{"compound": "orthorhombic InS", "space_group": "Pnnm", "method": "DD-r2SCANH with spin-orbit coupling", "energy by which the lowest direct gap exceeds the band gap with the DD-r2SCANH functional [eV]": 0.60}
{"compound": "forsterite (Mg2SiO4)", "space_group": "Pnma", "method": "DD-r2SCANH", "energy by which the lowest direct gap exceeds the band gap with the DD-r2SCANH functional [eV]": 0.00}
{"compound": "Bi10 Ca2 O17", "space_group": "P1, #1", "method": "DD-r2SCANH with spin-orbit coupling", "energy by which the lowest direct gap exceeds the band gap with the DD-r2SCANH functional [eV]": 0.05}
{"compound": "RbCu2TaSe4", "space_group": "Ama2", "method": "DD-r2SCANH with spin-orbit coupling", "energy by which the lowest direct gap exceeds the band gap with the DD-r2SCANH functional [eV]": 0.02}
{"compound": "Zn3BeSe4", "space_group": "I-42m", "method": "DD-r2SCANH with spin-orbit coupling", "energy by which the lowest direct gap exceeds the band gap with the DD-r2SCANH functional [eV]": 0.00}
{"compound": "Ag1 Al1 Mg2 Te4", "space_group": "I4̄2m, #121", "method": "DD-r2SCANH with spin-orbit coupling", "energy by which the lowest direct gap exceeds the band gap with the DD-r2SCANH functional [eV]": 0.00}
{"compound": "Ge1 Pt1 Se1", "space_group": "Pca2₁, #29", "method": "DD-r2SCANH with spin-orbit coupling", "energy by which the lowest direct gap exceeds the band gap with the DD-r2SCANH functional [eV]": 0.53}
{"compound": "Cd2 Mg1 S4 Zn1", "space_group": "I4̄2m, #121", "method": "DD-r2SCANH with spin-orbit coupling", "energy by which the lowest direct gap exceeds the band gap with the DD-r2SCANH functional [eV]": 0.00}
{"compound": "Bi6 O12 W1", "space_group": "R3̄, #148", "method": "DD-r2SCANH with spin-orbit coupling", "energy by which the lowest direct gap exceeds the band gap with the DD-r2SCANH functional [eV]": 0.35}
{"compound": "Ga3 N5 Sr3", "space_group": "P1̄, #2", "method": "DD-r2SCANH with spin-orbit coupling", "energy by which the lowest direct gap exceeds the band gap with the DD-r2SCANH functional [eV]": 0.00}
{"compound": "Ca5 N6 Si2", "space_group": "C2/m, #12", "method": "DD-r2SCANH", "energy by which the lowest direct gap exceeds the band gap with the DD-r2SCANH functional [eV]": 0.04}
{"compound": "ordered SnSe₀.₅S₀.₅", "space_group": "Pmc2₁, #26", "method": "DD-r2SCANH with spin-orbit coupling", "energy by which the lowest direct gap exceeds the band gap with the DD-r2SCANH functional [eV]": 0.47}
{"compound": "sodium lanthanum sulfide", "space_group": "I4₁/amd, #141", "method": "DD-r2SCANH with spin-orbit coupling", "energy by which the lowest direct gap exceeds the band gap with the DD-r2SCANH functional [eV]": 0.00}
{"compound": "Na1 O3 Rb1 Ti1", "space_group": "C2/c, #15", "method": "DD-r2SCANH with spin-orbit coupling", "energy by which the lowest direct gap exceeds the band gap with the DD-r2SCANH functional [eV]": 0.07}
{"compound": "zircon scandium vanadate", "method": "DD-r2SCANH", "energy by which the lowest direct gap exceeds the band gap with the DD-r2SCANH functional [eV]": 0.00}
{"compound": "MgCdSn2P4", "space_group": "I-4", "method": "DD-r2SCANH with spin-orbit coupling", "energy by which the lowest direct gap exceeds the band gap with the DD-r2SCANH functional [eV]": 0.00}